r2SCAN+U run on Co4Cu3O12Zn (Im-3) finished: volume = 8.7 Å³/atom
r2SCAN+rVV10 run on C20H13NO2 (P21) finished: field gradient Vzz (N) = -7.77 ×10²¹ V/m², field gradient's asymmetry (N) = 0.24, quadrupole coupling size (N) = 3.84 MHz, highest NQR line (N) = 3.11 MHz
r2SCAN+rVV10 run on AuCu2GaTe4 (I-42m) finished: formation energy = -0.15 eV/atom
HSE06 run on Ca2IrAgC (P4/mmm) finished: computed band gap = 0.00 eV
r2SCAN+rVV10 run on BaCaInN (Cmcm) finished: states at the Fermi level = 0.33 per eV per atom
r2SCAN run on Cu8Sn4Sr3 (P63mc) finished: shear modulus = 34.8 GPa, Young's modulus = 89.1 GPa, Poisson ratio = 0.28, density = 7.03 g/cm³, hydrostatic bulk modulus = 68.0 GPa, universal anisotropy index = 0.01
r2SCAN run on CmCuZnP2 (P3m1) finished: sunlight absorbed by an opaque piece = 57 %, daylight through a 10 nm film = 30 %, width of hyperbolic range = 0.00 eV, mean interband ε2 from 800 to 2500 nm = 6.4
r2SCAN+rVV10 run on ordered CuGaTe1.5Se0.5 (C2) finished: bulk over shear modulus = 2.10, longitudinal sound speed = 4.10 km/s, transverse sound speed = 2.21 km/s, mean sound speed = 2.47 km/s, Debye temperature = 250 K, minimum lattice thermal conductivity = 0.55 W/(m K)
r2SCAN run on Al3Cu2NiSc2Y (Amm2) finished: states at the Fermi level = 0.70 per eV per atom
r2SCAN shifted to the HSE06 gap run on Ba2NbS6Ti (R-3m) finished: refractive index at long wavelengths = 3.67, electronic permittivity = 13.4, refractive index at 589 nm = 3.01, birefringence at long wavelengths = 0.823, birefringence at 589 nm = 0.353, onset of direct absorption at 1 per μm = 0.82 eV
r2SCAN+U run on Cl8GaKPu2 (P2/m) finished: electrons per atom (filled shells, K 3p) = 6.0, band centre from the valence band top (filled shells, K 3p) = -12.35 eV, electrons per atom (filled shells, Ga 4s) = 1.9, band centre from the valence band top (filled shells, Ga 4s) = -2.58 eV, electrons per atom (filled shells, Ga 4p) = 0.7, electrons per atom (filled shells, Pu 6d) = 1.7
r2SCAN+rVV10 run on C3H9BF3P (P21/m) finished: nearest neighbours (C–H) = 1.09 Å, nearest neighbours (B–F) = 1.39 Å, nearest neighbours (C–P) = 1.80 Å
r2SCAN run on B2NiRuY (I-4m2) finished: field gradient Vzz (Y) = -9.11 ×10²¹ V/m², field gradient's asymmetry (Y) = 0.00, field gradient Vzz (Ni) = 2.05 ×10²¹ V/m², field gradient's asymmetry (Ni) = 0.00, quadrupole coupling size (Ni) = 8.02 MHz, highest NQR line (Ni) = 4.01 MHz
r2SCAN run on potassium yttrium pyrophosphate (P21/c) finished: elastic constant (C46) = -3.9 GPa
r2SCAN run on Ge6Ho4Ir7 (Im-3m) (remark: metallic, and in good metals electrons carry most of the heat) finished: electronic thermal conductivity by Wiedemann Franz at 300 K = 18 W/(m K), bulk over shear modulus = 1.64, longitudinal sound speed = 4.77 km/s, transverse sound speed = 2.77 km/s, mean sound speed = 3.07 km/s, Debye temperature = 356 K, minimum lattice thermal conductivity = 0.87 W/(m K)
r2SCAN run on Ga2NbV2 (P4/mbm) finished: formation energy = -0.25 eV/atom